Compound	Space group	Method	Remark	Formation energy per atom [eV per atom]	expt.
BaSCl	C2/m	PET-MAD-S 1.6 (machine-learned potential)	-	-2.26	-
Ni3Sn4	P-3m1	r2SCAN	-	-0.07	Ni3Sn4 (C2/m): formation enthalpy = -168 kJ/mol (298 K)
Zr2NiSi3	Fmmm	vdW-DF2	-	-0.48	-
ReMo3SSe7	Pm	TM	doubtful: it includes the strain energy of another functional's geometry	-0.63	-
Ta5Ir4Pd	P4/mmm	LDA	doubtful: it includes the strain energy of another functional's geometry	-0.55	-
Al8N3As4Sb	P3m1	HSE06	doubtful: it includes the strain energy of another functional's geometry	-0.44	-
LaRu2AsP	I4mm	PET-OMat-S (machine-learned potential)	-	-0.91	-
Mg2PbZnS4	Pm	r2SCAN	-	-1.10	-
Pt2Cd2SeTe3	I4/mmm	HSE06	doubtful: it includes the strain energy of another functional's geometry	-0.17	-
TiCo2Al2	R3m	r2SCAN	doubtful: it includes the strain energy of another functional's geometry	-0.10	-
BaCa2Zn2CdIn	R3m	LDA	doubtful: it includes the strain energy of another functional's geometry	-0.27	-
ordered SnSe0.75Te0.25	Cmmm	r2SCAN	-	-0.36	-
Sr4Pd3Sn	Pmm2	r2SCAN	-	-0.62	-
La2S2Te	Immm	PBEsol	-	-1.94	-
Ti2Cu4Ni2B	I4/mmm	LDA	doubtful: it includes the strain energy of another functional's geometry	-0.03	-
Mg4Ag2Au4InPb	P2/m	HSE06	-	-0.35	-
SrMgLi2Ga2	P-3m1	r2SCAN	-	-0.30	-
Hf5CrN6	C2/m	r2SCAN+rVV10	not the ground state	-1.75	-
KAgF3	Pm-3m	LDA	doubtful: it includes the strain energy of another functional's geometry	-2.02	-
ordered Sc0.6Al0.4N	I-4m2	r2SCAN	-	-1.72	-
MnFeCo3Ni3	Amm2	rMS-RPBEl	doubtful: it includes the strain energy of another functional's geometry	-0.06	-
Ba3Sn2Ge2	Immm	SCAN+rVV10	doubtful: it includes the strain energy of another functional's geometry	-0.68	-
Au2ScAsSe4	I-4	PET-OMat-S (machine-learned potential)	-	-0.36	-
Pt8GaGe2	Immm	HSE06	-	-0.49	-
Y3In4Al2	C2/m	PET-OMat-S (machine-learned potential)	-	-0.45	-
LaNiGe	P6_3/mmc	MACE-MPA-0 (machine-learned potential)	-	-0.72	-
Zr5In2Ge	I4/mmm	r2SCAN	-	-0.42	-
Ti2TaAl	P4/mmm	MACE-MPA-0 (machine-learned potential)	-	-0.21	-
YZr4Mn5	P4/mmm	PET-OMat-S (machine-learned potential)	-	-0.01	-
Mn2CuC	R-3m	RPA@PBEsol	doubtful: it includes the strain energy of another functional's geometry	0.07	-
AgCu2Sb4	R-3m	HSE06	doubtful: it relaxed to a cell whose proportions differ from the given one's by over 8%	0.10	-
SrPdNiSi5	Imm2	AM05	doubtful: it includes the strain energy of another functional's geometry	-0.34	-